At the PBE+D3(BJ) level, InB6Sb7 (space group Fmm2, no. 42) shows a D_calc of 5.422 g/cm^3, an average nearest-neighbor distance of 2.185 Å, a cell parameter a of 7.015 Å, a unit-cell parameter b of 27.39 Å, a c-axis length of 6.580 Å and an average distance from the Sb site to its first coordination shell of 2.166 Å.

According to LDA, PbMgSeTe (space group P3m1, no. 156) has a D_calc of 5.479 g/cm^3, an average nearest-neighbor distance of 2.735 Å, a cell parameter a of 4.247 Å, a c-axis length of 8.499 Å and a Mg-site bond length averaged over the 4 nearest neighbours of 2.623 Å.

At the PBE level, Mg2SnGeO6 (space group R3, no. 146) shows a D_calc of 5.137 g/cm^3, an average nearest-neighbor distance of 1.978 Å, a cell parameter a of 5.180 Å, a c-axis length of 14.02 Å and a Ge-site bond length averaged over the 6 nearest neighbours of 1.951 Å.

At the PBE level, Li2Fe3NbO8 (space group R-3m, no. 166) (remark: not the ground state) shows a D_calc of 4.297 g/cm^3, an average nearest-neighbor distance of 1.999 Å, a cell parameter a of 5.988 Å, a c-axis length of 15.02 Å and a Fe-site bond length averaged over the 6 nearest neighbours of 2.053 Å.